Calculations on Heusler MnPd2Sb (111) (Fm-3m) with r2SCAN yield a work function of 4.87 eV.
With r2SCAN, we obtain for Pd7Fe2 (311) (C2/m) a work function of 4.87 eV.
With r2SCAN, we obtain for ordered Ta1.5Nb0.5Ni (021) (Cmmm) (without spin polarization) a work function of 4.10 eV.
With r2SCAN, we obtain for Magnéli phase Ti8O15 (010) a work function of 3.98 eV.
Calculations on Ir2Ru6V (310) (Cmcm) with r2SCAN yield a work function of 4.80 eV.
With r2SCAN, we obtain for the (001) surface of Cr8Ni3Al (C2/m) a work function of 4.63 eV.
With r2SCAN, we obtain for Sn2Pd (111) (Cmce) a work function of 4.43 eV.
Calculations on ZnAu4 (11-1) (C2/m) with r2SCAN yield a work function of 4.88 eV.